First-principles data

formula & symmetry & system & method & remark & result \\
\hline
the reaction TiCpCl3* + Al(CH3)2* → TiCpCl2* + Al(CH3)2Cl* on Al-terminated Al3Ti(110) & - & - & harmonic transition-state theory on RPBE//rev-vdW-DF2 & a lower minimum lies just before the saddle; further bonds break past the saddle & base-10 logarithm of the per-site forward rate constant in s⁻¹ at 200 °C and unit coverages 4.6; base-10 logarithm of the per-site forward rate constant in s⁻¹ at 300 °C and unit coverages 5.7; base-10 logarithm of the per-site forward rate constant in s⁻¹ at 400 °C and unit coverages 6.5 \\
wurtzite gallium(III) nitride & - & Va_Ga, charge -2, spin 1/2, about Cs symmetry, nucleus: N with 3 Ga at 1.84 to 1.85 Å, 3.53 Å from the atom with the most spin, mean of 3 alike & PBEsol on HSE06 geometries & - & isotropic ¹⁴N hfcc 3.92 MHz; ¹⁴N dipolar HFCC A_dip (A∥ = A_iso + 2A_dip) 3.40 MHz; ¹⁴N nuclear quadrupole coupling constant -1.92 MHz; Voronoi spin population of the atom 0.077 electrons \\
gaseous MoFCl5 & - & name: pentachlorofluoromolybdenum & PBE0-D3(BJ)//ωB97X-D3(BJ) & not checked against measurements & vertical ionization potential 10.88 eV; adiabatic ionization potential 10.04 eV; electron affinity at the fixed neutral geometry 4.49 eV; adiabatic electron affinity (AEA) 4.74 eV; E(neutral) − E(anion) at the anion's equilibrium geometry 4.85 eV \\
gaseous Rh(OAc)2⁻ & - & singlet, anion of: bis(acetato)rhodium & ωB97X-D3(BJ) & - & zero-point energy 2.794 eV \\
orthorhombic Si2N2O (disilicon dinitride oxide) & Cmc21 & Va_O-Va_Si pair, charge -3, spin 1/2, about C1 symmetry & DFT-HSE06 & - & net unpaired spin on all nitrogen atoms combined 0.27 electrons; net unpaired spin on all oxygen atoms combined 0.02 electrons; net unpaired spin on all silicon atoms combined 0.71 electrons \\
polar Pca2₁ ZrO2 containing Mg on 3.12% of cation sites together with compensating O-site vacancies on 1.56% of O sites & - & (001) film at 0% biaxial strain, one quasi-random Zr31MgO63 cell, uniform polarization reversal through the tetragonal structure & HSE06 on r2SCAN+rVV10 geometries & not checked against measurements & ferroelectric switching barrier 32.2 meV per formula unit \\
a fault with a vector of about [0.56 -0.63 0.5], which began as the Al-rich antiphase boundary on (2 1 0) with displacement vector 1/2[1 -1 1] in CsCl-type NiAl & - & - & RPBE & not checked against measurements; it slid to another displacement vector as it relaxed & antiphase boundary energy at the chemical potential of elemental Al 0.384 J/m^2 \\
cubic SiC (3C, F-43m) doped with 4.5×10²⁰ cm⁻³ As (0.926% of the Si sites) & - & periodic array of neutral dopants, at the undoped r2SCAN lattice, no spin-orbit coupling & LAK on r2SCAN geometries & the same calculation in HSE06 missed its lab check & Drude effective mass of the dopant-free host with as many conduction electrons, modelled with rigid bands 0.337 m_e; rigid-band unscreened plasma energy of the pristine host at equal electron density 1.35 eV \\
bare (010) surface of NiSi (space group Pnma, b < a and b < c) & - & C atom (in C2H5; bonded to 3 H and C; one of 2 alike) of reacted GaEt3 (split into C2H5Ga (on Ni) and 2 × C2H5 (on Si)), coverage 0.89 per nm² & PBEsol ΔSCF on r2SCAN+rVV10 geometries & its lab check passed, but had no case like this; the thin slab distorts; the surface is metastable, as it has a lower form; other products may be lower & C 1s binding energy (referenced to the Fermi level, calibrated to one measured line) 284.39 eV \\
bare (110)-oriented molybdenum surface & - & Cl atom (bonded to Ti, and to 3 Mo of the surface; one of 2 alike) of intact adsorbed TiCl4, coverage 0.89 per nm² & r2SCAN+rVV10 & partly dissociated, with a bond stretched by over 18%; at best metastable, as a reacted form is lower & length of the Cl–Ti bond 2.60 Å; minimum Cl–Mo bond distance to the substrate 2.53 Å; Cl-Mo bond length to surface (max) 2.75 Å; z − z(top heavy atom of the adsorbate-free surface) 2.1 Å \\
cubic VC (vanadium monocarbide) & Fm-3m & H diffusing interstitially & PBEsol on rescaled r2SCAN geometries & not checked against measurements; run without spin, though r2SCAN would give the crystal moments & E_m (3D diffusion, without ZPE) 0.30 eV; 3D diffusion barrier with r2SCAN zero-point correction 0.20 eV \\
ligand-exchange pathway from MoO2F2 + Al(CH3)2Cl to MoO2ClF + Al(CH3)2F in the gas phase & - & - & collision-limit rate theory on ωB97M-V//ωB97X-D3(BJ) & not checked against measurements; no saddle was found, and the real rate may be far lower & upper bound on log10 k_HPL at 100 °C (k in cm³/molecule/s) -9.5; upper bound on log10 k_HPL at 200 °C (k in cm³/molecule/s) -9.5; upper bound on log10 k_HPL at 300 °C (k in cm³/molecule/s) -9.5; upper bound on log10 k_HPL at 400 °C (k in cm³/molecule/s) -9.4 \\
SiGe (F-43m) with P on 3.7% of the Si sites (8.7×10²⁰ cm⁻³) & - & ordered alloy, periodic array of neutral dopants, at the undoped r2SCAN lattice, no spin-orbit coupling & HSE06 on r2SCAN geometries & this method missed its lab check & electron effective mass from the plasma frequency 0.378 m_e; bare free-carrier plasmon energy 1.78 eV \\
initially bare bixbyite In2O3(111), after adsorbing 2.3 H per nm² & - & 1.78 nm² cell & r2SCAN+rVV10 & electrons probably enter the slab's conduction band, so it's sensitive to the cell and method; from a provisional projection & mean ICOHP per H-O bond, added H with 1 O neighbors -9.27 eV; mean ICOBI per H–O bond, added H with 1 O neighbors 0.82 \\
β-trisilicon tetranitride & - & Ti_Si-H_i pair, charge +1 & DFT-r2SCAN & such values missed their lab check & initial-state shift in N 1s core-electron binding energy (ΔCEBE) from its perfect-crystal value, for a single atom 2.9 Å from the defect center 0.65 eV; initial-state shift in N 1s core-electron binding energy (ΔCEBE) from its perfect-crystal value, for a single atom 3.3 Å from the defect center 0.64 eV; initial-state shift in N 1s core-electron binding energy (ΔCEBE) from its perfect-crystal value, for a single atom 3.5 Å from the defect center 0.69 eV \\
bare α-MoO3(010) & - & ligand transfer O* + Htfac → O-H* + tfac* (tfac = trifluoroacetylacetonate), which hands tfac to a top Mo atom (originally bonded to 6 O), 1.29 nm² cell & HSE06-D3(BJ)//r2SCAN+rVV10 & not checked against measurements; a lower path may exist; the slab may be too thin & activation barrier relative to the adsorbed state 1.49 eV; transition-state energy relative to the separated reactants 1.09 eV; E_b,rev 0.75 eV; max_(i<j) (E_j − E_i) along the reaction path 1.49 eV \\